{"compound": "BaTaSbO6", "space_group": "P312", "system": "neutral vacancy on the O sublattice, supercell of 27 atoms", "method": "PBEsol", "computed gap between filled and empty levels [eV]": 2.298}
{"compound": "ordered Ga0.5Al0.5P", "system": "(11-20)-oriented film, ~8 Å slab cut parallel to {110} of the cubic parent structure, with As occupying the outermost P sites", "method": "HSE06@PBE", "ionization energy [eV]": 5.64}
{"compound": "ScZnAlO4 (scandium zinc aluminum oxide)", "space_group": "R3m", "system": "(11-20)-oriented surface, 6.4 Å thick film", "method": "PBEsol", "surface energy [J/m2]": 1.20}
{"compound": "ordered Si0.5Ge0.5", "space_group": "R-3m", "method": "PBE", "remark": "doubtful: it includes the strain energy of another functional's geometry", "energy of formation [eV/atom]": 0.03}
{"compound": "VReSe2S2", "system": "freestanding sheet", "method": "PBEsol", "remark": "doubtful", "ionization energy [eV]": 5.41}
{"compound": "HfNi2Si2 (hafnium nickel silicide)", "space_group": "I4/mmm", "system": "(100)-oriented surface, 5.6 Å thick film", "method": "PBEsol", "surface energy [J/m2]": 2.50}
{"compound": "ordered Sn0.25Si0.75C(11-20) surface", "space_group": "P3m1", "system": "8.0 Å thick film", "method": "LDA", "computed band gap [eV]": 0.22}
{"compound": "Hf2ZrCN2", "space_group": "Imm2", "system": "neutral vacancy on the Zr sublattice, supercell of 30 atoms", "method": "PBEsol", "density of states within about 0.4 eV of the Fermi level [states/eV per atom]": 0.212}
{"compound": "HfS3 (hafnium sulfide)", "space_group": "P2_1/m", "system": "freestanding sheet, 1 monolayer", "method": "HSE06@PBE", "computed band gap [eV]": 2.03, "measured": "bulk HfS3 (ZrSe3 type, P21/m): optical gap = 2.8 eV (optical absorption)"}
{"compound": "HfZr2TiS4O4", "space_group": "C2", "method": "MACE-MPA-0+D3(BJ) (machine-learned potential)", "volume [Å³/atom]": 17.1}
{"compound": "ordered W0.5Mo0.5N", "space_group": "P3m1", "system": "neutral vacancy on the W sublattice (site 1 of 2), 32-atom supercell, referenced to the pure elements", "method": "PBEsol", "defect formation energy [eV]": 0.33}
{"compound": "intermetallic Zr3Al(0001) surface", "space_group": "P6_3/mmc", "system": "5.0 Å thick film", "method": "r2SCAN", "surface energy [J/m2]": 1.77}